Calculated properties

formula	space group	system	method	remark	result
Sc(Me-amd)3 adsorbed on Al/Sc-terminated Al3Sc(111) precovered with 6.9 CH3 per nm²	-	2.03 nm² cell, Me-amd: N,N'-dimethylacetamidinate	rev-vdW-DF2	this method missed its lab check on clean surfaces	E_ads (negative if bound) -0.87 eV
TiAlN2	I41/amd, no. 141	Ar trapped at a vacancy of N	RPBE on rescaled r2SCAN geometries	not checked against measurements; the small cell strains the interstitial, raising its energy	base-10 logarithm of the number of vacancies per host atom needed to bind half of the argon atoms at 100 °C -71.8; base-10 logarithm of the number of vacancies per host atom needed to bind half of the argon atoms at 400 °C -39.9; base-10 logarithm of the number of vacancies per host atom needed to bind half of the argon atoms at 800 °C -25.0
amorphous SiO2 with a surface OH density of 4.1 nm⁻²	-	surface O atom (bonded to H and Si, and to Hf of the adsorbate; donating an H bond to O; 0.4 Å below the adsorbate-free surface's top heavy atom) beside intact adsorbed Hf(OiPr)4, coverage 0.34 per nm²	r2SCAN ΔSCF on r2SCAN+rVV10 geometries	its lab check passed, but had no case like this; one small patch, and a learned potential made the glass; the surface is metastable, as it has a lower form; at best metastable, as a reacted form is lower	binding energy Eb of the oxygen 1s level with respect to the vacuum level of the surface without adsorbates (calibrated to one measured line) 538.38 eV; ΔEB(O 1s) relative to the substrate line 0.18 eV; initial-state contribution to the O 1s core-level shift relative to the substrate peak 0.13 eV; ΔBE_final(O 1s) vs. substrate peak 0.05 eV
4H-SiC(0001), with one H on each top Si atom, after replacing 12.2 H per nm² by Br	-	removal of one surface atom as CBr4(g), 0.98 nm² cell	rev-vdW-DF2//r2SCAN+rVV10	not checked against measurements; a rebuilt layer, which a real surface needn't reach; an upper bound; on the hexagonally stacked one of this polytype's two terraces	ΔE_rem (minimum over sites found, any ligands supplied by the surface) 4.16 eV
zinc-blende SiGe	F-43m	Hg on Si's site, an ordered alloy, charge +1, spin 3/2, about Td symmetry, nucleus: Si with 4 Ge at 2.38 to 2.40 Å, 3.96 Å from the atom with the most spin, mean of 12 alike	DD-PBE0 on HSE06 geometries	the ground state is unsure; probably depends on the cell's size; sensitive to the k-mesh	Voronoi atomic spin population ρ 0.036 electrons
decomposition of surface-bound CN into carbon and N adatoms on Pt(111)	-	-	optB88-vdW//rev-vdW-DF2	the same calculation in rev-vdW-DF2 missed its lab check; the saddle has no imaginary mode on a rigid slab; a much lower path may exist	activation energy from the adsorbed reactant 1.70 eV
Si vacancy with added H near the interface of SiO2 on Si(001) (model 3)	-	3.4 Å into the Si from interface 1	HSE	one site in one model; a nearby site is lower; a lower state of another sort isn't counted; includes a wider rearrangement of the stack; its rebonding leaves an atom further out short of a bond; not checked against measurements	H binding energy at fixed charge state q = 0 (free-atom reference, positive = bound) 2.87 eV; E_bind (isolated H atom reference, EF = EV + Eg/2 of Si, > 0 if bound) 2.87 eV
ceria (CeO2)	Fm-3m	Ir on Ce's site	r2SCAN with HSE06 band edges	spin-orbit coupling matters here, and is left out; less sure for a partly filled d or f shell; r2SCAN misplaces the host's 4f levels; the host's gap may be too narrow	trap level Et − Ev (-/3-) 2.60 eV; trap depth Ec − Et (-/3-) 1.03 eV
clean (110) surface of GaAs following HBr adsorption to a coverage of 6.7 molecules/nm²	-	1.35 nm² cell	r2SCAN+rVV10	a rebuilt layer, which a real surface needn't reach; from a provisional projection	ICOHP_avg,before of retained As–Ga back bonds for surface As that ends up bonded to 1 added H -4.91 eV; mean ICOHP of the intact As–Ga back bonds after modification, for surface As bonded to 1 added H -5.08 eV
gaseous Cr(OAc)3	-	name: tris(acetato)chromium	r2SCAN-D4//ωB97X-D3(BJ)	not checked against measurements	VIE 8.88 eV; AIE 8.25 eV; adiabatic electron affinity (AEA) 0.91 eV; first VDE of the corresponding monoanion 2.74 eV
Ge (germanium)	-	complex of substitutional boron and interstitial oxygen, at the measured lattice, charge -1, C1 but nearly Cs symmetry, atom: the defect's O, with 1 B and 1 Ge as neighbours	r²SCAN	-	Einstein frequency along the stiffest axis (all other atoms fixed) 899 1/cm; ν̃_E (intermediate-stiffness axis, all other atoms fixed) 296 1/cm; Einstein-oscillator wavenumber ν̃_E for one atom vibrating along its axis of smallest force constant in an otherwise rigid lattice 143 1/cm
SiH4 adsorbed on Ru(10-15) precovered with 1.8 acac per nm²	-	1.69 nm² cell, acac: acetylacetonate	rev-vdW-DF2	this method missed its lab check on clean surfaces; an adsorbed state may be short-lived; it may split as it lands	E_ads (negative if bound) -3.14 eV
thermal ALD of W on W(110) from W(CO)6, then O2, then H2	-	doses: 10 Pa for 2 s then 100 Pa for 10 s then 100 Pa for 10 s, with 5 s purges	a mean-field microkinetic model on optB88-vdW//rev-vdW-DF2 (worse than guessing on published processes)	this model missed its lab check; the model has no sink for the precursor's carbon, so any that stays limits growth; saturation is unsure, as dense layers rebuild the surface; self-limited growth, with solid W17O47 favoured	net growth per cycle (GPC) of W at 100 °C 0.31 atoms/nm²; net growth per cycle (GPC) of W at 200 °C 2.9 atoms/nm²; net growth per cycle (GPC) of W at 400 °C 2.9 atoms/nm²
CH3OH* → CH3* + OH* on the Mo(110) surface with 2.3 (Cp) nm⁻² preadsorbed	-	1.75 nm² cell	rev-vdW-DF2	this method missed its lab check on clean surfaces' barriers; any barrier to entering the layer is left out	Ea,app (from the gas-phase reactant) 0.25 eV
Si (silicon)	-	complex of substitutional zinc and interstitial lithium, charge 0, spin 1/2, about C1 symmetry, nucleus: Si with 4 Si at 2.35 to 2.36 Å, 3.81 Å from the atom with the most spin	PBEsol on HSE06 geometries	probably depends on the cell's size	Voronoi atomic spin population ρ 0.017 electrons
precursor complex in the gas-phase ligand metathesis of WBr5 with SiH3N(CH3)2 yielding W(N(CH3)2)Br4 and SiH3Br	-	doublet	ωB97X-D3(BJ)	-	length of the W–Br bond that is cleaved in the reaction 2.44 Å; MBO of the W–Br bond that breaks in the reaction 1.08; length of the Si–N bond that is cleaved in the reaction 1.81 Å; MBO of the Si–N bond that breaks in the reaction 0.86; W-N bond distance (bond that forms during the reaction) 2.36 Å; Mayer bond index of the W-N bond that the reaction creates 0.39
a bilayer of SnSSe (S-Sn-Se from the bottom) on SnSSe (Se-Sn-S from the bottom) sliding from AcB CaB to AcB AbC stacking	-	sites lettered from the bottom, anions in capitals	r2SCAN+rVV10	not checked against measurements	barrier height per unit area along the sliding path 1.579 meV/Å²; ideal interlayer shear strength 373 MPa; monolayer C11^2D 76.1 N/m; monolayer C12^2D 18.9 N/m
CHCHC* fragmentation step giving CHC* + CH* on an Ir(100) slab	-	-	RPBE//rev-vdW-DF2	not checked against measurements	reaction energy for separately adsorbed reactants and products -0.76 eV
3C polytype of SiC (F-43m) with sulfur substituting for 6.25% of the silicon at a dopant density of 3.0×10²¹ cm⁻³	-	periodic array of neutral dopants, at the undoped r2SCAN lattice, a competing form, site symmetry -43m	r²SCAN	not checked against measurements	total energy relative to the favored structure with 3m site symmetry 0.30 eV; mean S nearest-neighbour bond length 1.828 Å; off-centre displacement of sulfur 0.00 Å
P on Si's site with added H near the interface of nitrided SiO2 on the polar faces of 4H-SiC	-	0.7 Å into the 4H-SiC from interface 1, the Si face, (0001), of 4H-SiC against nitrided SiO2	HISS	one site in one model; the same calculation in HSE06 missed its lab check	(+2/0) charge transition level above the VBM of 4H-SiC 1.35 eV
monoclinic ZrO2	P21/c	Si on Zr's site next to Ti on Zr's site, charge 0, atom: Si with 4 O at 1.64 to 1.71 Å and 1 Ti at 2.87 Å, part of the defect	r²SCAN	-	ground-state Bader charge of Si 3.15 e
H2O2 + W(O)2(OH)(NHW(O)2(OH)) → W(O)2(OH)(NH2) + W(O)2(OH)(OOH) (in water)	-	undissociated molecules at 1 mol/L in pure water, no explicit solvent	LC-ωPBE-D3(BJ)/SMD//B3LYP-D4	checked against only a few measurements	ΔG_rxn at 25 °C -29.9 kJ mol⁻¹
a-InZnO (In:Zn = 1:5)	-	Zn atom (bonded to 4 O; 3.37 Å from the defect) at an O vacancy (charge +2; the missing O was bonded to 1 In and 2 Zn; nearest metals In at 2.1 Å, Zn at 2.3 Å, Zn at 2.4 Å, Zn at 3.1 Å and Zn at 3.1 Å)	HSE06 on r2SCAN geometries	such values missed their lab check; a learned potential made the glass; the sign means little, as η is near 1	⁶⁷Zn quadrupole coupling C_Q (eQV_zz/h) -14.0 MHz
Si3H8 adsorbed on Co/Si-terminated CoSi(100) precovered with 8.5 Cl per nm²	-	1.17 nm² cell	rev-vdW-DF2	this method missed its lab check on clean surfaces; the surface itself rearranges; it may split as it lands; an adsorbate has partly split; an adsorbed state may be short-lived; it binds differently on the clean surface	change in adsorption energy relative to the clean surface (positive = weaker binding) 3.06 eV
adsorbate-free hexagonal La2O3(0001)	-	etch step HF(g) → F (on 1 La) + H (on 1 O) (HF splitting its H-F bond, starting over La and O), 1.20 nm² cell	rev-vdW-DF2//r2SCAN+rVV10	not checked against measurements	energy change on forming the product from the separated reactants -1.28 eV
Zn-substituted AlAs (F-43m, 1.56% Zn occupancy on the Al site, 3.4×10²⁰ cm⁻³)	-	periodic array of neutral dopants, at the undoped r2SCAN lattice, no spin-orbit coupling	r²SCAN	not checked against measurements	cell volume times rms matrix element of the dopant potential between valence states separated by 0.48 Å⁻¹ and lying 0.13 eV from the band edge 50 eV Å³
gaseous AlCl3(OH2)	-	name: aquatrichloroaluminium	G0W0@ωB97X-D3(BJ)//ωB97X-D3(BJ)	not checked against measurements	binding energy of the occupied level numbered 2 from the HOMO, degenerate sets counted once 11.8 eV; binding energy of the occupied level numbered 3 from the HOMO, degenerate sets counted once 12.2 eV; binding energy of the occupied level numbered 4 from the HOMO, degenerate sets counted once 13.4 eV; binding energy of the occupied level numbered 5 from the HOMO, degenerate sets counted once 14.7 eV; binding energy of the occupied level numbered 6 from the HOMO, degenerate sets counted once 16.5 eV; binding energy of the occupied level numbered 7 from the HOMO, degenerate sets counted once 19.1 eV
MgO (magnesium oxide)	-	palladium-on-magnesium substitution, charge 0, spin 1, about Oh symmetry, nucleus: Mg with 6 O at 2.10 to 2.11 Å, 2.98 Å from the atom with the most spin, mean of 12 alike	HSE	the isotropic part lacks core polarization	isotropic part of the ²⁵Mg hyperfine tensor 0.36 MHz; ²⁵Mg axial hyperfine parameter b (A∥ = a + 2b) -0.12 MHz
α-alumina	R-3c, no. 167	complex of a calcium-on-aluminum substitution and a silicon-on-aluminum substitution, charge +2, spin 1, about C1 symmetry, nucleus: Al with 6 O at 1.80 to 2.20 Å, 2.2 Å from the atom with the most spin	r2SCAN on HSE06 geometries	-	²⁷Al CQ -6.71 MHz; Voronoi atomic spin population ρ -0.005 electrons
ZnO (zinc oxide)	-	complex of a silver-on-zinc substitution and a nitrogen-on-oxygen substitution, charge -1, spin 1/2, about C3v symmetry, nucleus: O with 4 Zn at 1.95 to 2.02 Å, 3.08 Å from the atom with the most spin, mean of 3 alike	r2SCAN on HSE06 geometries	-	¹⁷O quadrupolar coupling constant CQ 0.51 MHz; Voronoi atomic spin population ρ 0.019 electrons
amorphous InGaZnO4 generated with a cooling rate of 3 K/ps	-	In atom (neighbours O at 2.03, 2.11 and 2.18 Å; H at 1.77 Å; nearest metal In at 3.06 Å; 1.77 Å from the defect) at an O vacancy with one H 2.5 Å away (charge 0; as H on metal; the missing O was bonded to 3 In; the metals nearest to the vacant site are In at 2.1 Å, In at 2.1 Å, In at 2.2 Å, Zn at 2.9 Å and Ga at 3.5 Å)	HSE06 on r2SCAN geometries	not checked against measurements; a learned potential made the glass; it may ionize in a larger cell; this method's Ga and In couplings were 30 to 70% too small in two measured radicals; the isotropic part lacks core polarization; this form is never the stable one in HSE06	A_iso(¹¹⁵In) 468 MHz; smallest-magnitude principal value of the ¹¹⁵In hyperfine tensor 429 MHz; ¹¹⁵In HFCC (intermediate-magnitude principal component) 432 MHz; principal value of A(¹¹⁵In) with the largest magnitude 542 MHz
amorphous In-Zn oxide (In:Zn = 1:2)	-	O atom (bonded to 2 In and 2 Zn; 3.42 Å from the defect) at an O vacancy holding two H (charge 0; as two H on metals; the missing O was bonded to 2 In and 1 Zn; nearest metals Zn at 1.8 Å, In at 1.9 Å, In at 2.4 Å, In at 3.1 Å and Zn at 3.6 Å)	r²SCAN	not checked against measurements; a learned potential made the glass; with the core hole its sign may differ	O 1s binding energy shift without final-state effects, relative to the O average in the defect-free film 0.02 eV; initial-state O 1s core-level binding energy shift relative to the same atom in the defect-free structure -0.36 eV